- Hf$_{4}$CN in I4$_{1}$md, P on the N site, 1 out of 6: r²SCAN electronic density of states near the Fermi level (within about 0.4 eV) 0.432 states/eV per atom
- Mo$_{2}$SeTe$_{3}$ in C2/m, two-dimensional (2D) nanosheet, 1-layer: vdW-DF-C09 (remark: doubtful) electron affinity χ 3.76 eV
- Ir$_{2}$CoZn, film with its surfaces parallel to the (110) planes, ~8 Å thick, outermost Co replaced by Fe: LDA magnetization M 0.50 μB per atom
- MgNi$_{2}$O$_{4}$ in I4$_{1}$/amd: B3LYP computed widest band gap in the vicinity of the Fermi level 2.253 eV, computed energy gap between occupied and unoccupied states 2.253 eV, largest atomic spin magnetic moment 0.853 Bohr magnetons
- Ba$_{2}$ZrPdO$_{6}$ in Fm$\bar{3}$m, neutral vacant O site, 40-atom simulation cell, with respect to the elemental phases: r²SCAN defect formation energy 2.54 eV
- Sr$_{4}$Hf$_{3}$ZrO$_{12}$ in P$\bar{1}$: r²SCAN a-axis length 5.775 angstrom, lattice constant b 5.808 angstrom, unit cell dimension c 8.176 angstrom
- ZrGeO4 in I41/a, Te substituting for Ge, 1 in 4: evGW0@r²SCAN computed widest band gap in the vicinity of the Fermi level 3.903 eV, computed energy gap between occupied and unoccupied states 3.903 eV
- Ca$_{2}$Ag$_{5}$Zn$_{5}$ in Pmmm, neutral vacant Ca site (next to 6 Ag and 12 Zn), 24-atom simulation cell, with respect to the elemental phases: LDA (remark: doubtful: it includes the strain energy of another functional's geometry) defect formation energy 2.92 eV
- La$_{5}$AgS$_{8}$ in I$\bar{4}$, neutral vacant S site (site 2 of 2), calculated in a cell of 28 atoms: r²SCAN average outward displacement of the defect's nearest neighbors -0.234 angstrom, largest displacement of a host atom 2.236 angstrom
- pyroxene-type BiGaO$_{3}$, Hf on the Bi site, 1 out of 8: r²SCAN total magnetic moment per cell 1 Bohr magnetons, largest atomic spin magnetic moment 0.120 Bohr magnetons
- Ta$_{3}$Al$_{2}$C(001) slab in P4$_{1}$32, slab thickness = 7.0 Å: LDA work function φ 3.96 eV
- RhNi$_{3}$Al$_{4}$(110) slab in P4/mmm, slab thickness = 10.2 Å: PBEsol surface energy σ 1.86 J/m²
- BaLa$_{2}$Co in R3m, Au on the Co site, 1 out of 7: WC electronic density of states near the Fermi level (within about 0.4 eV) 1.153 states/eV per atom
- Ni2AuIn2 in P4/mbm, (100) surface, 6.9 Å film: HSE06 (remark: doubtful: it includes the strain energy of another functional's geometry) surface energy σ 1.40 J/m²
- brownmillerite C2A, Zr on the Al site (4-fold site), 1 out of 8: PBEsol a-axis length 14.84 angstrom, lattice constant b 5.349 angstrom, unit cell dimension c 5.241 angstrom, mean distance between the dopant and its 4 nearest neighbours 1.995 angstrom, change in average atomic volume 2.887 %
- Ta4NbV2 in P21/m: TASK electronic density of states near the Fermi level (within about 0.4 eV) 1.293 states/eV per atom